DFT results

r²SCAN gives an Co atom dissolved interstitially in amorphous As2Se3 (charge +2 e, most stable site in each amorphous cell, cell-averaged) (remark: this method missed its lab check; a learned potential made the glass; the guest binds to a flaw of the glass in some cells) a d_min(Co–X), X = any neighbouring atom of 2.34 Å.